crystal & case & theory & remark & Hf 4f7/2 XPS peak position on a binding-energy scale zeroed at the adsorbate-free surface's vacuum level and calibrated with one measured line [eV] \\
\hline
clean ($\bar{1}$11) face of HfO$_{2}$ in the monoclinic phase & surface Hf atom (bonded to 5 O, and to F of the adsorbate; 1.1 Å below the adsorbate-free surface's top heavy atom) beside reacted F2 (split into 2 × F (on Hf)), surface coverage 0.76 nm⁻² & PBEsol ΔSCF on r2SCAN+rVV10 geometries & its lab check passed, but had no case like this; its calibration, in a metal, may not carry over; other products may be lower; less sure for a transition metal in a compound & 21.45 \\